At the r2SCAN+rVV10 level, a ferroelectric Pca2_1 Hf0.5Zr0.5O2(001) film sandwiched between Ti-terminated TiN(111) electrodes under short-circuit conditions (8 cation planes thick, ordered alloy, rock-salt TiN strained to fit the film, abrupt single-domain model, polarization counted from cubic fluorite, with Sc in place of all the outermost cations and 1/2 O removed for each outermost cation at its top interface, polarized away from the top interface, at the interface that the polarization points away from) (remark: not checked against measurements; the film became distorted at an interface; the film reconstructed here) shows an interfacial O–Ti contact density (O in the film, Ti in the electrode) of 15.1 per nm², a d_min(O_film–Ti_electrode) of 2.03 angstrom, a mean contact distance between the film's oxygen and the electrode's titanium atoms of 2.12 angstrom, an interfacial Sc–Ti contact density (Sc in the film, Ti in the electrode) of 24.0 per nm², a d_min(Sc_film–Ti_electrode) of 2.94 angstrom and a mean contact distance between the film's scandium and the electrode's titanium atoms of 3.40 angstrom.